First-principles data

When Sn$_2$Zn$_2$CaBa in #164 is calculated with PBEsol, the room-temperature resistivity is 53.6 micro-ohm cm.
When Li$_2$NaBrI$_2$ in #139 (P = 3 GPa) is calculated with r2SCAN (remark: without LO-TO splitting), the highest Γ-point phonon frequency is 213 cm^-1.
We ran HSE06 on NbMo2Al9 in Fmmm and found that its theoretical E$_{gap}$ is 0.00 eV.
We ran r²SCAN+rVV10 on Nb$_2$SrCa$_3$O$_9$ in #164 (remark: doubtful) and found that its hole eff. mass (directional harmonic avg.) is 1.859 m₀.